Computed values

MoV$_3$Ta$_2$ (R$\bar{3}$m, rhombohedral); DFT-r2SCAN; V–Mo nearest-neighbor distance: 2.53 Å; Ta–V nearest-neighbor distance: 2.97 Å
Cd$_2$K$_6$O$_5$ (Cm, monoclinic); DFT-r2SCAN; Cd–O nearest-neighbor distance: 2.03 Å; K–O nearest-neighbor distance: 2.55 Å
Cu$_2$Mg$_3$Y$_2$ (C2/m, monoclinic); DFT-r2SCAN; Cu–Cu nearest-neighbor distance: 2.49 Å; Mg–Cu nearest-neighbor distance: 2.73 Å; Y–Cu nearest-neighbor distance: 2.95 Å
UInCoS$_3$ (Cmcm, orthorhombic); DFT-r2SCAN; Co–S nearest-neighbor distance: 2.27 Å; U–S nearest-neighbor distance: 2.71 Å; In–S nearest-neighbor distance: 3.21 Å